DFT results

1. the gas-phase dissociation Ge(NMe2)2⁻ → Ge(NMe2) + NMe2⁻: ωB97M-V//ωB97X-D3(BJ) (remark: not checked against measurements) dissociation energy at 0 K 2.43 eV
2. the gas-phase dissociation InMeF(dmp)⁻ (rearranged) → InF(dmp)⁻ + CH3, dmp: 3-dimethylaminopropyl: ωB97M-V//ωB97X-D3(BJ) (remark: not checked against measurements; the ion is at best metastable; a dipole-bound anion wouldn't show in this basis) dissociation energy at 0 K 1.19 eV